First-principles data

r2SCAN+rVV10 run on CaB2O(OH)6·2H2O (P-1), (100) surface, ending in H over O finished: filled surface-state level above Ev = 0.34 eV, offset of the empty surface band minimum below the bulk CBM = 0.10 eV, isotropic surface stress f (tensile positive) = -0.1 N/m
DFT-r2SCAN run on (110)-oriented β-lead(II) tellurite surface, top layer a half layer of Pb₂Te₂, then 2 O finished: filled surface-state level above Ev = 0.33 eV, isotropic surface stress f (tensile positive) = -0.2 N/m
DFT-r2SCAN run on barium squarate (BaC₄O₄) (I4/mcm), (112) facet, top layer O, then CO₂ finished: filled surface-state level above Ev = 0.44 eV, offset of the empty surface band minimum below the bulk CBM = 0.15 eV, isotropic surface stress f (tensile positive) = -0.1 N/m
DFT-r2SCAN run on (110)-oriented ordered In₀.₅Ga₀.₅N surface (I-42d), top layer N, then InGa finished: filled surface-state level above Ev = 0.11 eV, isotropic surface stress f (tensile positive) = -0.3 N/m
DFT-r2SCAN run on praseodymium scandium borate (PrSc₃(BO₃)₄) (C2/c), (10-2) facet, top layer a half layer of B₄O₁₂, then PrSc₃ (remark: 4f levels left out) finished: filled surface-state level above Ev = 0.95 eV, offset of the empty surface band minimum below the bulk CBM = 0.40 eV, isotropic surface stress f (tensile positive) = 0.7 N/m
r2SCAN+rVV10 run on (010)-oriented Rb₂AgVS₄ surface (Fddd), top layer 2 S, then Rb₂AgV finished: filled surface-state level above Ev = 0.51 eV, offset of the empty surface band minimum below the bulk CBM = 0.13 eV, isotropic surface stress f (tensile positive) = -0.2 N/m
DFT-r2SCAN run on K2SnCl4·H2O (Pnma), (001) surface, ending in 2 Cl over 2 K finished: filled surface-state level above Ev = 0.22 eV, isotropic surface stress f (tensile positive) = -0.1 N/m
DFT-r2SCAN run on (010)-oriented Sr₃Pt₂O₆ surface (C2/c), top layer a half layer of Pt, then PtO₄ finished: filled surface-state level above Ev = 0.28 eV, offset of the empty surface band minimum below the bulk CBM = 1.85 eV, isotropic surface stress f (tensile positive) = 0.2 N/m
DFT-r2SCAN run on (110)-oriented triclinic CaGe₂O₅ surface, top layer 2 O, then O finished: filled surface-state level above Ev = 0.30 eV, offset of the empty surface band minimum below the bulk CBM = 0.17 eV, isotropic surface stress f (tensile positive) = 2.3 N/m
DFT-r2SCAN run on strontium tetraborate (SrB₄O₇) (Pmn2₁), (110) facet, top layer SrO, then O finished: filled surface-state level above Ev = 0.45 eV, offset of the empty surface band minimum below the bulk CBM = 2.31 eV, isotropic surface stress f (tensile positive) = 0.1 N/m
DFT-r2SCAN run on (11-20)-oriented SrYSi₄N₇ surface (P6₃mc), top layer N (out of SiN₂), then SiN (out of SiN₂) and SrYSi₂N₃ finished: filled surface-state level above Ev = 0.27 eV, offset of the empty surface band minimum below the bulk CBM = 0.27 eV, isotropic surface stress f (tensile positive) = 0.2 N/m
DFT-r2SCAN run on (10-11)-oriented KTlO₂ surface (R-3m), top layer a half layer of K, then O finished: filled surface-state level above Ev = 0.15 eV, isotropic surface stress f (tensile positive) = 1.1 N/m
DFT-r2SCAN run on BiSc2IrO8 (Cmmm), (100) surface, ending in O over O finished: filled surface-state level above Ev = 0.14 eV, offset of the empty surface band minimum below the bulk CBM = 0.47 eV, isotropic surface stress f (tensile positive) = -0.6 N/m
r2SCAN+U run on (001)-oriented BaFe₂(P₂O₇)₂ surface (P-1), top layer a half layer of Ba, then O finished: filled surface-state level above Ev = 0.83 eV, isotropic surface stress f (tensile positive) = 1.4 N/m
r2SCAN+U+rVV10 run on caesium nickel bromide (CsNiBr₃) (P6₃/mmc), (10-11) facet, top layer 0.5 Br (out of 2 Br), then a half layer of Ni, 1.5 Br (out of 2 Br) and CsBr finished: filled surface-state level above Ev = 0.35 eV, offset of the empty surface band minimum below the bulk CBM = 0.26 eV, isotropic surface stress f (tensile positive) = 0.1 N/m
DFT-r2SCAN run on calcium magnesium tungstate (Ca₂MgWO₆) (P2₁/c), (001) facet, top layer a half layer of Ca₂O₂, then 2 O finished: filled surface-state level above Ev = 0.31 eV, isotropic surface stress f (tensile positive) = 0.7 N/m
r2SCAN+rVV10 run on (100)-oriented BaAgTeF surface (P4/nmm), top layer BaAgTeF, then BaAgTeF finished: filled surface-state level above Ev = 0.34 eV, offset of the empty surface band minimum below the bulk CBM = 0.12 eV, isotropic surface stress f (tensile positive) = 0.0 N/m
DFT-r2SCAN run on (010)-oriented CsHSi₂O₅ surface (Pnma), top layer a half layer of O, then a half layer of H, a half layer of O, Si, CsO, Si, 2 O, H, 2 O and Si finished: filled surface-state level above Ev = 1.20 eV, isotropic surface stress f (tensile positive) = -0.1 N/m
r2SCAN+U run on barium nickel tungstate (Ba₂NiWO₆) (Fm-3m), (100) facet, top layer a half layer of Ba, then O finished: filled surface-state level above Ev = 0.18 eV, offset of the empty surface band minimum below the bulk CBM = 0.68 eV, isotropic surface stress f (tensile positive) = 2.5 N/m
r2SCAN+U run on (10-11)-oriented Fe₂BP₃O₁₂ surface (P6₃/m), top layer O (out of FePO₂), then O, FePO (out of FePO₂) and O finished: filled surface-state level above Ev = 0.30 eV, offset of the empty surface band minimum below the bulk CBM = 0.68 eV, isotropic surface stress f (tensile positive) = 1.1 N/m
DFT-r2SCAN run on Sc2Ti2O7 (C2/m), (111) surface, ending in O over O and Sc finished: filled surface-state level above Ev = 0.15 eV, isotropic surface stress f (tensile positive) = 0.6 N/m
DFT-r2SCAN run on (102)-oriented Sr₃Sc₂O₅Te surface (P4/mmm), top layer a half layer of Sr, then O finished: filled surface-state level above Ev = 0.52 eV, offset of the empty surface band minimum below the bulk CBM = 0.55 eV, isotropic surface stress f (tensile positive) = 1.2 N/m
DFT-r2SCAN run on BaSrHf2O6 (I-42m), (101) surface, ending in half a plane of BaO over O finished: filled surface-state level above Ev = 0.51 eV, isotropic surface stress f (tensile positive) = -0.1 N/m
DFT-r2SCAN run on silicon(IV) oxide (SiO₂) (P-1), (001) facet, top layer O, then Si finished: filled surface-state level above Ev = 3.24 eV, offset of the empty surface band minimum below the bulk CBM = 0.58 eV, isotropic surface stress f (tensile positive) = -0.1 N/m